DFT results

crystal, functional, magnetic moment per atom [μB/atom]
Tutton salt Tl₂Cu(SO₄)₂·6H₂O, r²SCAN+U, 0.03